With DFT (r2SCAN), we obtain for an O atom (neighbours In at 2.13 Å (which has 4 O), In at 2.21 Å (4 O), In at 2.28 Å (5 O), In at 2.29 Å (6 O); 3.08 Å from the defect) at an O vacancy (charge +1; the missing O was bonded to 4 In; nearest metals In at 2.2 Å, In at 2.3 Å, In at 2.5 Å, In at 2.5 Å and Ga at 3.5 Å) in amorphous InGaZnO4 of low density (5.53 g/cm³) (remark: not checked against measurements; a learned potential made the glass; this form is never the stable one in HSE06) an isotropic ¹⁷O hyperfine coupling of -96.0 MHz, a principal ¹⁷O hyperfine value (smallest in size) of -78.0 MHz, a principal ¹⁷O hyperfine value (middle in size) of -79.0 MHz and a principal ¹⁷O hyperfine value (largest in size) of -130 MHz.